DFT results

When SnSi (space group Pmma) is calculated with LAK, the electronic density of states near the Fermi level (within about 0.2 eV) is 0.075 states/eV per atom.
We ran GGA-PBE on WTa2N3 (space group P-6, No. 174) and found that its electronic density of states near the Fermi level (within about 0.2 eV) is 0.360 states/eV per atom.
We ran revPBE+D3(BJ) on Cs4Sb3Br3 (space group Cm, No. 8) and found that its electronic density of states near the Fermi level (within about 0.2 eV) is 0.566 states/eV per atom.
We ran GGA-PBEsol on Co5Ru (space group Amm2, No. 38) (-3% biaxial strain in the (100) plane) and found that its electronic density of states near the Fermi level (within about 0.2 eV) is 1.208 states/eV per atom, its near-EF spin polarization is -8.57 %, its maximum spin magnetic moment on a single atom is 1.593 μ_B and its mean in-plane normal stress in the tension-positive convention is -19.02 GPa.
When Si5C2Ge2Sn (space group R3m, No. 160) is calculated with GGA-PBEsol, the electronic density of states near the Fermi level (within about 0.2 eV) is 0.270 states/eV per atom.
When Co (cobalt metal) (space group I4/mmm, No. 139) is calculated with r²SCAN, the electronic density of states near the Fermi level (within about 0.2 eV) is 0.945 states/eV per atom, the Fermi-surface average of vF is 4.635 10⁵ m/s, the near-EF spin polarization is -74.04 % and the maximum spin magnetic moment on a single atom is 1.929 μ_B. Experiment gives Co (P63/mmc) an ordered moment of 1.72 μB (for Co, 0 K, neutron diffraction).
When La2CoCuSb4 (space group P-4m2) (+1.5% biaxial strain in the (001) plane) is calculated with GGA-PBEsol, the electronic density of states near the Fermi level (within about 0.2 eV) is 0.705 states/eV per atom, the near-EF spin polarization is -27.40 %, the elastic strain energy is 4.529 meV atom⁻¹ and the mean in-plane normal stress in the tension-positive convention is 2.035 GPa.
We ran GGA-PBE on ScFeRh (space group Imma) and found that its electronic density of states near the Fermi level (within about 0.2 eV) is 0.834 states/eV per atom, its near-EF spin polarization is 3.43 % and its maximum spin magnetic moment on a single atom is 2.196 μ_B.
We ran r²SCAN on MoC (space group Cmcm) (on the lattice of MoB) and found that its electronic density of states near the Fermi level (within about 0.2 eV) is 0.444 states/eV per atom and its Fermi-surface average of vF is 5.676 10⁵ m/s.
When Ag5CuSn2 (space group Pm) (+3.38% shear strain between [001] and [010]) is calculated with r²SCAN, the electronic density of states near the Fermi level (within about 0.2 eV) is 0.247 states/eV per atom.
When Pd2Pt2Fe3Mn (space group Pmmm, No. 47) is calculated with AM05, the electronic density of states near the Fermi level (within about 0.2 eV) is 1.136 states/eV per atom, the near-EF spin polarization is -42.40 % and the maximum spin magnetic moment on a single atom is 3.202 μ_B.
We ran GGA-PBEsol on a sheet of HfTe2 (hafnium(IV) telluride) and found that its electronic density of states near the Fermi level (within about 0.2 eV) is 0.292 states/eV per atom and its average in-plane Young's modulus of the sheet is 47.75 N/m.
When MoReS4 (space group Cm) (+1.2% uniaxial strain along [010]) is calculated with PBE+D3(BJ), the electronic density of states near the Fermi level (within about 0.2 eV) is 0.477 states/eV per atom, the elastic strain energy is 1.137 meV atom⁻¹ and the uniaxial stress (+ tensile, − compressive) is 1.634 GPa.
We ran GGA-PBEsol on Nb2Ag2O3Se3 (space group R3, No. 146) and found that its electronic density of states near the Fermi level (within about 0.2 eV) is 0.531 states/eV per atom.
We ran GGA-PBE on MnGaSe2Cl (space group P2/m) (remark: not the ground state) and found that its electronic density of states near the Fermi level (within about 0.2 eV) is 0.179 states/eV per atom, its near-EF spin polarization is 20.25 % and its maximum spin magnetic moment on a single atom is 4.290 μ_B.
We ran TPSS on Sr2HfRuO6 (space group C2/m) and found that its electronic density of states near the Fermi level (within about 0.2 eV) is 0.262 states/eV per atom, its near-EF spin polarization is -99.75 % and its maximum spin magnetic moment on a single atom is 1.404 μ_B.
We ran r²SCAN on MoTiN (space group I-4m2, No. 119) and found that its electronic density of states near the Fermi level (within about 0.2 eV) is 0.466 states/eV per atom.
We ran rSCAN on Pt6GeSi2 (space group P-6, No. 174) (+1.5% biaxial strain in the (0001) plane) and found that its electronic density of states near the Fermi level (within about 0.2 eV) is 0.185 states/eV per atom.
We ran rVV10 on Zr5C2N3 (space group R-3m, No. 166) and found that its electronic density of states near the Fermi level (within about 0.2 eV) is 0.254 states/eV per atom.
We ran LDA on B2 nickel monoaluminide and found that its electronic density of states near the Fermi level (within about 0.2 eV) is 0.406 states/eV per atom and its Fermi-surface average of vF is 7.319 10⁵ m/s.
When PdPtSi2 (space group P21/m, No. 11) (-0.5% uniaxial strain along [100]) is calculated with GGA-PBE, the electronic density of states near the Fermi level (within about 0.2 eV) is 0.234 states/eV per atom.
When WTiN (space group Cmmm, No. 65) is calculated with GGA-PBEsol, the electronic density of states near the Fermi level (within about 0.2 eV) is 0.632 states/eV per atom.
When W3ZrSi4 (space group Pmm2, No. 25) (+3% shear strain between [001] and [010]) is calculated with GGA-PBE, the electronic density of states near the Fermi level (within about 0.2 eV) is 0.424 states/eV per atom.
When B2 TiRh (space group Pm-3m) is calculated with revTPSS, the electronic density of states near the Fermi level (within about 0.2 eV) is 1.382 states/eV per atom and the Fermi-surface average of vF is 3.494 10⁵ m/s.